Computed values

MACE-MPA-0 (machine-learned potential) gives K2Ca2AsP (space group P4mm, #99) a volume per atom of 31.9 A^3/atom.
PBEsol predicts that Bi substituting for Cd in MgCdZn2O4 (space group R3m) (1 in 4) (remark: doubtful) has a net μ_spin per cell of 0.132 μ_B and a largest single-site spin moment (m_max) of 0.009 μ_B.
r2SCAN predicts that a Sc2ZrN2(11-20) slab (space group R-3m, #166) (11.2 Å slab) has a WF of 3.08 eV.
r2SCAN predicts that BeZnTe2 (space group Pmn21, #31) has a unit cell dimension a of 4.154 angstrom, a lattice constant b of 8.334 angstrom and a lattice parameter c of 5.886 angstrom.
TM gives ordered Ta0.125Nb0.875P (space group Cmm2, #35) a near-Fermi-level density of states (DOS, window half-width ≈ 0.4 eV) of 0.233 states/eV per atom.
r2SCAN gives Co8PdPtNi4 (space group Pm) a near-Fermi-level density of states (DOS, window half-width ≈ 0.4 eV) of 0.991 states/eV per atom, a spin polarisation near the Fermi level of -70.91 %, a largest single-site spin moment (m_max) of 1.998 μ_B and an enthalpy of mixing ΔH_mix from the R3m end members Co4PtNi2 and Co4PdNi2 of -1.798 meV/atom.
r2SCAN predicts that a Ba3CrN3(0001) slab (space group P63/m, #176) (5.4 Å slab) has an electron affinity (EA) of 1.64 eV.
HSE12 predicts that the (010) surface of YScGe2 (space group Pmc21) (11.1 Å film) (remark: doubtful: it includes the strain energy of another functional's geometry) has a surface formation energy of 1.56 J m⁻².
r2SCAN+rVV10 gives an isolated sheet of ZrReS4 (space group C2/m, #12) (1 monolayer) an E_form of -1.04 eV/atom.
N12 gives an AuCu2(110) slab (space group I4/mmm, #139) (8.6 Å slab) a near-Fermi-level density of states (DOS, window half-width ≈ 0.2 eV) of 0.287 states/eV per atom.
WC gives a neutral Al_{P} center (site 4 of 6) in GaAl4BP6 (space group P1, #1) (24-atom supercell, referenced to the pure elements) (remark: doubtful: it includes the strain energy of another functional's geometry) a formation enthalpy of 4.00 eV.
MACE-MPA-0 (machine-learned potential) gives MoCo5 (space group P-62m, #189) a stiffness matrix element C44 of 84.25 GPa, a Poisson's ratio (Hill) of 0.301, a longitudinal wave velocity of the polycrystalline aggregate of 6.014 km s⁻¹, an isotropic aggregate VS of 3.210 km s⁻¹ and a θD from elastic constants of 473.8 K.
PBEsol predicts that TiNi2Cu (space group Pmmn) has a volume per atom of 11.7 A^3/atom.
SCAN+rVV10 gives B substituting for Si (next to 1 Ge and 3 Si) in Ge2Si3 (space group I41) (1 in 24) (remark: doubtful: it includes the strain energy of another functional's geometry) a substitutional energy of 0.80 eV.
PBEsol predicts that Pd substituting for Co in CoNiSi4 (space group Pmmn) (1 in 4) (remark: doubtful) has a substitutional energy of 1.12 eV.
r2SCAN predicts that SrCaPd2P2 (space group Pmm2, #25) has a near-Fermi-level density of states (DOS, window half-width ≈ 0.4 eV) of 0.424 states/eV per atom, a Hill-averaged shear modulus GH of 35.15 GPa, an E_Hill of 92.48 GPa, a Poisson's ratio (Hill) of 0.316, a longitudinal wave velocity of the polycrystalline aggregate of 4.958 km s⁻¹ and an isotropic aggregate VS of 2.573 km s⁻¹.